Computed values

Experimentally, ZnTe (cubic, F-43m) has an electron affinity of 3.5 eV. According to GGA-PBE, cubic ZnTe(110) surface [#216] (4.4 Å film) has an electron affinity of 3.09 eV.
According to PBE+D3(BJ), a sheet of BiSbTe3 [P2/m] (1 layer) has an electron affinity of 4.23 eV.
Experimentally, PbSe (Fm-3m) has an electron affinity of 4.2 eV. At the GGA-PBEsol level, a sheet of orthorhombic PbSe [#63] (3 layers) shows an electron affinity of 3.58 eV.
At the revPBE+D3(BJ) level, monoclinic AlGa5P6(010) surface [#8] (5.8 Å film) shows an electron affinity of 4.90 eV.